First-principles data

| formula | method | remark | mean Born charge (Mg) [e] | mean Born charge (N) [e] | mean Born charge (O) [e] | mean Born charge (Si) [e] |
|---|---|---|---|---|---|---|
| amorphous Si56Mg44 oxynitride with 48% N | r2SCAN+rVV10 | a learned potential made the glass | 2.05 | -2.24 | -1.92 | 3.04 |